Simulation summary

At the HSE06 ΔSCF on r²SCAN geometries level, a Ga atom (neighbours O at 1.88, 1.92, 1.93, 1.94 and 1.97 Å; nearest metal Ga at 2.79 Å; 2.29 Å from the defect) at interstitial H (charge +1; as a hydroxyl; nearest metals Ga at 2.3 Å, Ga at 2.3 Å, Ga at 2.5 Å, Ga at 3.3 Å and Ga at 3.3 Å) in non-crystalline Ga-Zn oxide of metal composition Ga:Zn = 5:1 (remark: not checked against measurements; a learned potential made the glass; without the cell's charged background, about 0.2 eV higher per unit of positive charge) shows a Ga 2p XPS binding energy shift vs. the mean over Ga atoms in the defect-free film of 0.38 eV.
At the HSE06 ΔSCF on r²SCAN geometries level, a Ga atom (neighbours O at 1.82, 1.87, 1.88, 2.08 and 2.28 Å; nearest metal Zn at 2.90 Å; 2.42 Å from the defect) at interstitial H (charge +1; as a hydroxyl; nearest metals Zn at 2.4 Å, Ga at 2.4 Å, Zn at 2.4 Å, Ga at 2.6 Å and Zn at 3.0 Å) in non-crystalline Ga-Zn oxide of metal composition Ga:Zn = 1:1 (remark: not checked against measurements; a learned potential made the glass; without the cell's charged background, about 0.2 eV higher per unit of positive charge) shows a Ga 2p XPS binding energy shift vs. the mean over Ga atoms in the defect-free film of 0.78 eV.